Computed values

We ran DFT (PBEsol) on CaLaNi4Ge2 (space group P-6m2) (remark: without LO-TO splitting) and found that its maximum zone-center phonon frequency (no LO-TO splitting) is 273 1/cm.
When the point defect Ca_Ti in D019 trititanium aluminide (on 1 of 18 sublattice sites) is calculated with DFT (PBEsol), the calculated HOMO-LUMO gap is 0.000 eV.
When the (100) surface of Y2Pt2Sn (space group P4/mbm) (11.4 Å film) is calculated with HSE06 hybrid DFT, the work function is 3.06 eV.
We ran rVV10 on the point defect V_S^0 (site 3 of 5) in ordered Hf0.75Zr0.25S1.25Te0.75 (space group Pm) (24-atom simulation cell, with respect to the elemental phases) and found that its E_form is 4.34 eV.
When YCo4Al (space group P-6m2) is calculated with PBEsol+DMFT, the largest persistent d-electron local moment in the paramagnet is 0.639 μB and the max. d-shell μ_inst is 1.574 μB.
We ran HSE06 hybrid DFT on the point defect V_Sn^0 in Rb2CdSn (space group Cmcm) (cell size N_atoms = 32) (remark: doubtful) and found that its calculated largest gap near EF is 0.300 eV and its total spin magnetic moment of the cell is 0.000 μB.
When a (100) surface slab of CuAsSe2 (slab thickness of about 8 Å, indexed in the ordered cell, As atoms nearest the surface replaced with Bi) is calculated with r2SCAN meta-GGA, the CBM depth below vacuum is 3.99 eV.
We ran DFT (PBEsol) on magnesium carbodiimide (MgCN2) (space group R-3m) and found that its hole effective mass (harmonic mean over directions) is 1.176 mₑ.
We ran DFT (PBEsol) on the point defect Ga_Al in Y3ZnAl2 (space group P4/mmm) (on 1 of 8 sublattice sites) and found that its substitutional energy is -0.36 eV.
We ran vdW-DF2 on the (010) facet of Mo2N3 (space group Cm) (slab thickness = 17.1 Å) (remark: doubtful: it includes the strain energy of another functional's geometry) and found that its surface formation energy is 2.06 J/m².
We ran r2SCAN meta-GGA on the point defect O_i^0 in WCr4 (space group I4/m) (W-rich environment, 25 atoms per supercell) and found that its E_form is -0.80 eV.
We ran r2SCAN meta-GGA on HfRuSb (space group F-43m) and found that its unit-cell edge length a is 6.284 Å.
When a two-dimensional (2D) nanosheet of tin(IV) oxide (SnO2) (space group P-3m1) (layer count 2) is calculated with rev-vdW-DF2 (remark: doubtful), the hole effective mass (harmonic mean over directions) is 4.282 mₑ.
When the (010) facet of ordered In0.25Al0.75P0.75As0.25 (space group Cm) (slab thickness = 4.0 Å) is calculated with DFT (PBEsol), the surface formation energy is 0.71 J/m².
We ran HSEsol on Y3NiIn5 (space group P-62m) and found that its calculated energy band gap is 0.00 eV.
We ran DFT (PBEsol) on CsNa2TaSeS3 (space group Cm) and found that its density is 3.777 g/cm³, its mean nearest-neighbor separation is 2.569 Å, its unit-cell edge length a is 8.860 Å, its unit-cell parameter b is 10.06 Å, its c is 6.810 Å and its lattice angle β of the conventional cell is 129.2 degrees.